{"formula": "Ag3BiS2Te2", "sg": "#5", "xc": "DFT (LDA)", "near-Fermi-level density of states (DOS, window half-width ≈ 0.2 eV) [states/eV per atom]": 0.620}
{"formula": "tetragonal OPb", "xc": "r²SCAN+rVV10", "lattice parameter a [Å]": 3.979, "lattice constant c [Å]": 5.011, "calculated density [g/cc]": 9.345, "average distance from each atom to its closest neighbor [Å]": 2.315, "mean nearest-neighbour (NN) distance of lead for a coordination number of 4 [Å]": 2.315, "expt.": "a = 3.97 Å (tP4), density = 9.36 g/cm³ (red, 298 K)"}
{"formula": "Y2RuNi3", "sg": "R-3m", "xc": "hybrid DFT (HSE06)", "remark": "without LO-TO splitting", "highest optical phonon frequency at Γ [cm^-1]": 259}
{"formula": "AuAgF6", "sg": "P312", "xc": "HISS+SOC", "calculated band-gap energy [eV]": 1.8}
{"formula": "ordered Ge0.5Si0.5O2", "sg": "#65", "case": "-1% biaxial strain in the (001) plane", "xc": "MACE-MPA-0+D3(BJ) (machine-learned potential)", "mean atomic volume [A^3/atom]": 9}
{"formula": "Cu2NaSe4V", "sg": "#111", "xc": "hybrid DFT (HSE06)", "mean atomic volume [A^3/atom]": 29}
{"formula": "Bi3CsMgZn3", "sg": "#25", "xc": "MACE-MPA-0 (machine-learned potential)", "mean atomic volume [A^3/atom]": 32}
{"formula": "stannite Cu2GeTe4Zn", "xc": "hybrid DFT (HSE06)", "calculated lowest direct bandgap [eV]": 0.567}
{"formula": "BaCa2O2SrTe2", "sg": "#156", "case": "+1.2% biaxial strain in the (0001) plane", "xc": "CHGNet 0.3.0 (machine-learned potential)", "strain energy per atom [meV/atom]": 1.362, "average of the two in-plane principal stresses (tension taken as positive) [GPa]": 0.599}
{"formula": "CaLaAuZn", "sg": "F-43m", "xc": "DFT (PBEsol)", "softest optical mode frequency at q = 0 (negative if unstable) [cm^-1]": 62.46, "electron-phonon mass enhancement parameter λ": 0.448, "electron mean free path (EMFP) at 300 K [nm]": 5.660}
{"formula": "scheelite-type O4VY", "xc": "hybrid DFT (HSE06)", "calculated lowest direct bandgap [eV]": 4.533, "expt.": "O4VY (I41/amd): band gap = 3.7 eV (phosphor host, Eu activated)"}
{"formula": "Ga3AlAs2Sb2", "sg": "Pmm2", "case": "+1.6% biaxial strain in the (100) plane", "xc": "MACE-MPA-0+D3(BJ) (machine-learned potential)", "mean atomic volume [A^3/atom]": 26}